{"compound": "NbAsP", "space_group": "Cm", "method": "LDA", "enthalpy of formation [eV per atom]": -0.70}
{"compound": "CMgY3", "space_group": "Pm-3m", "method": "HSE06", "remark": "doubtful: it includes the strain energy of another functional's geometry", "enthalpy of formation [eV per atom]": -0.32}
{"compound": "Ni2CuAuSn8", "space_group": "P4/mmm", "system": "1 + 1 superlattice", "method": "BEEF-vdW", "remark": "doubtful: it includes the strain energy of another functional's geometry", "enthalpy of formation [eV per atom]": -0.04}
{"compound": "HfTiNb4", "space_group": "Amm2", "system": "1 + 1 superlattice", "method": "BLYP", "remark": "doubtful: it includes the strain energy of another functional's geometry", "enthalpy of formation [eV per atom]": 0.06}
{"compound": "LaN2W", "space_group": "P4/mmm", "method": "r2SCAN", "enthalpy of formation [eV per atom]": -1.18}
{"compound": "Pb3SeSI2", "space_group": "P2/m", "system": "2 + 2 superlattice", "method": "PBEsol", "enthalpy of formation [eV per atom]": -0.64}
{"compound": "BaPdAgBi2", "space_group": "P4/nmm", "method": "PBEsol", "enthalpy of formation [eV per atom]": -0.57}
{"compound": "Hf4SnZn", "space_group": "P4/mmm", "system": "1 + 1 superlattice", "method": "SCAN", "remark": "doubtful: it includes the strain energy of another functional's geometry", "enthalpy of formation [eV per atom]": -0.23}
{"compound": "Au5Cu5Sn2", "space_group": "P2", "system": "1 + 1 superlattice", "method": "LDA", "remark": "doubtful: it includes the strain energy of another functional's geometry", "enthalpy of formation [eV per atom]": -0.02}
{"compound": "TiNi2Ge2", "space_group": "I4/mmm", "method": "PBEsol", "enthalpy of formation [eV per atom]": -0.42}
{"compound": "Hf2NZn", "space_group": "R-3m", "method": "PBEsol", "enthalpy of formation [eV per atom]": -1.09}
{"compound": "CdSc2O", "space_group": "R-3m", "method": "HSE06", "enthalpy of formation [eV per atom]": -1.61}
{"compound": "B2PSb", "space_group": "Pmc21", "method": "r2SCAN", "enthalpy of formation [eV per atom]": 0.02}
{"compound": "cesium bromodichloride", "space_group": "R-3m", "method": "RPA@r2SCAN", "enthalpy of formation [eV per atom]": -1.28}
{"compound": "InSnBi", "space_group": "P3m1", "method": "PET-OMAD-S (machine-learned potential)", "enthalpy of formation [eV per atom]": 0.02}
{"compound": "NbPtSi", "space_group": "Pnma", "method": "WC", "remark": "doubtful: it includes the strain energy of another functional's geometry", "enthalpy of formation [eV per atom]": -0.86}